Simulation summary

Calculations on ZrPdSi2 [#166] with HSE06 yield an energy of formation of -0.72 eV/atom. With TPSS, we obtain for Y2Ir2Zn [#71] (remark: doubtful: it includes the strain energy of another functional's geometry) an energy of formation of -0.74 eV/atom. Calculations on Si2C3 [#12] with rev-vdW-DF2 yield an energy of formation of 0.56 eV/atom. With LDA, we obtain for ZnSnTe2 [#166] an energy of formation of -0.19 eV/atom. With PET-OMAD-S (machine-learned potential), we obtain for Y2TaNbSe8 [#5] an energy of formation of -1.11 eV/atom. Calculations on LaNiAl4Ge2 [#166] with HSE06 yield an energy of formation of -0.58 eV/atom. Calculations on Pb2Sn2Se2TeS [#8] with vdW-DF2 yield an energy of formation of -0.54 eV/atom. With PBEsol, we obtain for Ca2MgZnGa4Al2 [#21] an energy of formation of -0.38 eV/atom.